Calculated properties

The reaction Al* + PEt3(g) → Al(PEt3)* at a top Al atom (originally bonded to 5 F) on 5-fold site of α-AlF3(01-12) (1.92 nm² surface cell) was studied in RPBE//r²SCAN+rVV10 (remark: not checked against measurements), where its reaction energy of the ligand's uptake equals -0.54 eV.
Within ωB97M-V//r²SCAN+rVV10, the reaction Zr(dmae)* + F* + Hdmae(g) → Zr(dmae)2* + HF(g) (dmae = 2-dimethylaminoethoxide) at a top Zr atom (originally bonded to 6 F; already out on the surface, 6.4 Å from its lattice site) on fluorinated monoclinic ZrO2(-111), with 18.0 F per nm² (in a rebuilt form of the surface, 1.33 nm² cell) (remark: not checked against measurements; includes a rearrangement of the surface; the surface has many rebuilt forms, and lower ones may exist; the surface is metastable, as it has a lower form) is found to have a reaction energy of the ligand's uptake of -1.06 eV.
Within rev-vdW-DF2//r²SCAN+rVV10, the reaction HfH* + F* + SiH4(g) → HfH2* + SiH3F(g) at a top Hf atom (originally bonded to 6 F) on amorphous HfOF2 (1.39 nm² surface cell) (remark: not checked against measurements; one site of one small amorphous model) is found to have a reaction energy of the ligand's uptake of 0.88 eV.
The reaction Sc(THF)* + THF(g) → Sc(THF)2* at a top Sc atom (originally bonded to 5 F) on ScF3(100) surface at its five-coordinated site (1.62 nm² surface cell) was studied in r²SCAN+rVV10 (remark: not checked against measurements; a state may be metastable; includes a rearrangement of the surface), where its reaction energy of the ligand's uptake equals -0.13 eV.